With rev-vdW-DF2, we obtain for the step in which adsorbed CH₃C(CH₃)NC(CH₃)NC(CH₂)CH₂ and adsorbed O react to give adsorbed CH₃C(CH₂)NC(CH₃)NC(CH₂)CH₂ and adsorbed OH on Cu(111) (remark: not checked against measurements) a reaction energy (each species adsorbed separately) of -0.50 eV.
Calculations on the reaction Ru(acac)2(CO)2* → Ru(acac)(CO)2* + acac* on Ru(10-15) (acac: acetylacetonate) with rev-vdW-DF2 (remark: this method puts whole depositions too far uphill) yield a reaction energy (each species adsorbed separately) of -2.83 eV.
With rev-vdW-DF2, we obtain for the reaction TaCp(NH)(CO)* → TaCpN(CO)* + H* on N-terminated ε-TaN(10-11) (remark: this method puts whole depositions too far uphill) a reaction energy (each species adsorbed separately) of -0.26 eV.
With optB88-vdW//rev-vdW-DF2, we obtain for the reaction Si3H8* → SiH3SiHSiH3* + H* on Si-terminated TaSi2(10-12) (remark: not checked against measurements; an adsorbate has partly split) a reaction energy (each species adsorbed separately) of -0.71 eV.
Calculations on the surface reaction NH₂N_ads → NHN_ads + H_ads on TiN(100), N/Ti termination with optB88-vdW//rev-vdW-DF2 (remark: not checked against measurements) yield a reaction energy (each species adsorbed separately) of 0.19 eV.
With optB88-vdW//rev-vdW-DF2, we obtain for CH₃CHO* dissociation to CH₂CHO* + H* at the (110) surface of molybdenum (remark: not checked against measurements) a reaction energy (each species adsorbed separately) of -0.47 eV.
Calculations on the step in which adsorbed CH₃C(CH₂)N and adsorbed O react to give adsorbed CH₃C(CH)N and adsorbed OH on Ni(111) with r2SCAN+rVV10//rev-vdW-DF2 (remark: not checked against measurements) yield a reaction energy (each species adsorbed separately) of -0.04 eV.
With r2SCAN+rVV10//rev-vdW-DF2, we obtain for the reaction Al(CH3CH(CH2)CH3)2(CH2CHCH2)* → Al(CH3CH(CH2)CH3)(CH2CHCH2)* + CH3CH(CH2)CH3* on Al/Ni-terminated NiAl(110) (remark: this method puts whole depositions too far uphill) a reaction energy (each species adsorbed separately) of 0.02 eV.
Calculations on ScCl₂* → ScCl* + Cl* on the Sc/Si-terminated ScSi(010) surface (lattice constants c < a < b) with optB88-vdW//rev-vdW-DF2 (remark: this method puts whole depositions too far uphill; the program warned about an electronic state) yield a reaction energy (each species adsorbed separately) of 0.80 eV.
Calculations on the dissociation of CoO(acac)* into Co(acac)* and O* on Co(0001) (acac: acetylacetonate) with RPBE//rev-vdW-DF2 (remark: this method puts whole depositions too far uphill) yield a reaction energy (each species adsorbed separately) of 0.94 eV.
Calculations on the reaction Cl* + H* → HCl(g) (recombinative desorption) at the two atoms of one dimer (Si-Cl and Sn-H) on Si(001) 2×1 surface without co-adsorbates (2.36 nm² supercell) with HSE06-D3(BJ)//r2SCAN+rVV10 (remark: not checked against measurements) yield a reaction energy (to the separated products) of 2.04 eV, a reaction energy (to the adsorbed products, before desorption) of 1.67 eV and a desorption energy of the gaseous product of 0.37 eV.
Calculations on the reaction SiN(CH3)2* + H* → HN(CH3)2* + Si* on Si-terminated TiSi(210) (axes b < c < a) with r2SCAN+rVV10//rev-vdW-DF2 (remark: not checked against measurements) yield a reaction energy (each species adsorbed separately) of -0.06 eV.
Calculations on the reaction Al(CH3)ClF* → AlClF* + CH3* on Al/Ir-terminated IrAl(110) with r2SCAN+rVV10//rev-vdW-DF2 (remark: this method puts whole depositions too far uphill) yield a reaction energy (each species adsorbed separately) of -0.13 eV.
Calculations on the reaction CH3S* → CH3* + S* at a full inhibitor layer of methanethiol (bound by MeSH → CH3S* + ½ H2; 8.1 per nm²) on bare W(110) slab (surface cell area 1.48 nm²) with optB88-vdW//r2SCAN+rVV10 (remark: r2SCAN+rVV10 missed its lab check on layers' densities and losses; other bonds change too; the products may lie far above their lowest places) yield a reaction energy (to the adsorbed products) of 0.24 eV.
With RPBE//r2SCAN+rVV10, we obtain for the reaction SiH2Cl* → SiHCl* + H* (decomposition of an adsorbed fragment; the group's H moves to a surface Si atom that is bonded to its site, and its Si atom bonds to a surface Si atom that is bonded to its site) at neighbouring atoms of two dimers in one row (Si-SiH2Cl and Si-Cl) on Si(001) 2×1 surface without co-adsorbates (2.36 nm² supercell) (remark: not checked against measurements; a bare dimer is flat rather than buckled in some state; a structure isn't fully relaxed; its electronic state is in doubt) a reaction energy (to the product, at the best site found) of -0.75 eV.
Calculations on the reaction MoO(NH)Cl4* → MoO(NH)Cl3* + Cl* on Mo/N-terminated β-Mo2N(001) with RPBE//rev-vdW-DF2 (remark: this method puts whole depositions too far uphill) yield a reaction energy (each species adsorbed separately) of -2.95 eV.
With r2SCAN+rVV10, we obtain for the reaction Si-N + H2 → Si-H + H-N of one molecule with one Si-N bond in a-SiOCN containing 11 at.% H (Si₄₀O₄₀N₁₈C₁₀H₁₄ cell) (one representative 1.77 Å bond forming Si–N–Si angles of 107° and 122°, with 1 O, 2 N and 1 C ligands on the attacked Si and 3 Si on the leaving N) (remark: this method missed its lab check on reaction energies; the glass is a bond-switching model; the attacked bond doesn't fully break) a reaction energy (from the free gas and the empty glass, negative if favourable) of 1.44 eV.
Calculations on the reaction O-H* + HfCl4 → O-HfCl3* + HCl at a full inhibitor layer of bis(dimethylamino)dimethylsilane (bound by SiMe2(NMe2)2 + H* → SiC4H12N* + C2H7N; 2.1 per nm²) on OH-terminated amorphous SiO₂ (4.1 OH nm⁻²) (surface cell area 1.45 nm²) with rev-vdW-DF2//r2SCAN+rVV10 (remark: not checked against measurements; one patch of a glass that a learned potential made; the slab has a lower form) yield a reaction energy (from the separated reactants to the adsorbed products) of -0.54 eV and a reaction energy (from the separated reactants to the separated products) of -0.17 eV.
With optB88-vdW//rev-vdW-DF2, we obtain for CH₂CHC(O)CHCHCHC* dissociation to CH₂CHC(O)CHCCHC* + H* at the (111) surface of rhodium (remark: not checked against measurements) a reaction energy (each species adsorbed separately) of 0.16 eV.
Calculations on the reaction BuSH → C4H8* + HS* + H* (in which further bonds part too; BuSH = butanethiol) on clean (111) face of CoSi₂ exposing a Si-Co-Si triple layer (surface cell area 1.10 nm²) with rev-vdW-DF2//r2SCAN+rVV10 (remark: not checked against measurements; other bonds change too) yield a reaction energy (from the separated reactants to the adsorbed products) of -1.20 eV.
With rev-vdW-DF2//r2SCAN+rVV10, we obtain for the reaction BH3 → BH2* + H* (dissociative adsorption) on unpassivated Ir(111) surface (1.02 nm² supercell) (remark: not checked against measurements; other bonds change too) a reaction energy (from the separated reactants to the product) of -2.93 eV.
With r2SCAN+rVV10//rev-vdW-DF2, we obtain for the reaction MoF5* + SiCl3* → MoF4* + SiCl3F* on Si-terminated Mo3Si(110) (remark: this method puts whole depositions too far uphill; a bond is so stretched that an adsorbate may be little more than its pieces) a reaction energy (each species adsorbed separately) of 0.09 eV.
Calculations on the reaction Ru(PhEt)(Et-chd) → Ru(PhEt)* + Et-chd (Ru(PhEt)(Et-chd) = (1-ethyl-1,4-cyclohexadiene)(ethylbenzene)ruthenium) on hydroxylated monoclinic ZrO2(-111), with 4.5 bridging OH per nm² (1.33 nm² cell) with r2SCAN+rVV10 (remark: not checked against measurements; a structure isn't fully relaxed) yield a reaction energy (from the separated reactants to the adsorbed products) of -0.33 eV, a reaction energy (from the separated reactants to the separated products) of 0.25 eV, a reaction energy (from the separated reactants to the separated products, with the surface annealed) of 0.10 eV and a desorption energy of the gaseous product of 0.58 eV.
Calculations on the reaction AlH2(iPr-amd)* → AlH2* + iPr-amd* on Al-terminated θ-CuAl2(001) (iPr-amd: N,N'-diisopropylacetamidinate) with RPBE//rev-vdW-DF2 (remark: this method puts whole depositions too far uphill) yield a reaction energy (each species adsorbed separately) of -0.46 eV.